K3As4OBr2Cl4F7 (space group P1) by hybrid DFT (HSE06) => computed band gap 4.9 eV
LiBe2BO4 (space group Pc) by DFT (r2SCAN) => atomic volume 7 Å³ per atom